DFT results

| Formula | Space group | Method | Result |
|---|---|---|---|
| Pa2TlS5 | I4/mcm, #140 | r2SCAN+rVV10 | S 3p orbital occupancy per atom 4.3; centre of gravity of the occupied S 3p states with respect to the top of the valence band -2.85 eV |
| Pt2La6AsSe3 | C2/m, #12 | r2SCAN+rVV10 | calculated Eg^SOC 0.00 eV |
| Bi4O5I2 | P21 | r2SCAN | energy separation between the two highest valence bands 0.00 eV |
| BaNiPdO4 | Imma | r2SCAN+U | a-axis hole effective mass 0.86 m0; mh* along c 2.1 m0; hole mass along the b-axis 4.6 m0 |
| Al3MgSc12 | P4/mmm, #123 | r2SCAN | interstitial electron count per f.u. 0.84 |
| Zn2Ir | Cmcm, #63 | r2SCAN | elastic modulus c11 248 GPa; elastic modulus c12 147 GPa; elastic modulus c13 151 GPa; elastic modulus c22 255 GPa; elastic modulus c23 116 GPa; elastic modulus c33 320 GPa |
| Ag2HfS3 | Cmce | r2SCAN | formation energy from the elements -0.96 eV/atom |
| CaBi2RuO8 | P2/m | r2SCAN | average QTAIM charge of Ca 1.62 e; average QTAIM charge of Bi 2.44 e; average QTAIM charge of Ru 2.11 e; average QTAIM charge of O -1.08 e |
| Zn5Cu4Rh | P4/mmm, #123 | r2SCAN | interband imaginary permittivity ε″ at 3 eV 6.9; interband imaginary permittivity ε″ at 5 eV 6.9 |
| InZn2Sc | Ama2, #40 | r2SCAN | resistivity × MFP, worst axis 21.2 ×10⁻¹⁶ Ω m² |
| In3TaTi4 | I4/mmm, #139 | r2SCAN | mean ε2 over 800–2500 nm (interband only, no Drude term) 39 |
| FeCaSrO4 | I4mm, #107 | r2SCAN+U | average QTAIM charge of Sr 1.59 e; average QTAIM charge of Ca 1.60 e; average QTAIM charge of Fe 1.95 e; average QTAIM charge of O -1.29 e |